compound  space group  system  method  density of states within about 0.4 eV of the Fermi energy [states/eV per atom]
β-Mn-type Pd₃Ag₂S  -  neutral Pd-on-S antisite defect (Pd_{S}), 24 atoms/cell  MS-PBEl  0.417
trigonal In₃AlAsSb₃  P3m1, trigonal  substitutional Cd on the Al site (Cd_{Al}), sublattice concentration 1/4  DFT (PBEsol)  0.172